First-principles data

DFT-PBEsol run on In2Ti6P (P-62m) finished: lowest zone-center optical phonon frequency (negative if imaginary) = 108.4 1/cm, e-ph resistivity at 300 K (I ∥ ab) = 107.9 μΩ·cm, e-ph resistivity at 300 K (I ∥ c) = 17.70 μΩ·cm, dimensionless electron–phonon coupling λ_el-ph = 0.184, electron mean free path at 300 K = 6.078 nm
r2SCAN+D3(BJ) run on SnCu2Br6 (R-3), external pressure of 8 GPa finished: lowest zone-center optical phonon frequency (negative if imaginary) = 34.97 1/cm
SevenNet-l3i5 (machine-learned potential) run on V5Pd (Cmmm), -1.5% uniaxial strain along [001] finished: lowest zone-center optical phonon frequency (negative if imaginary) = -61.21 1/cm
HSE06+D3(BJ) run on CuF3 (C2/m), -1.6% (001) biaxial strain finished: lowest zone-center optical phonon frequency (negative if imaginary) = 172.6 1/cm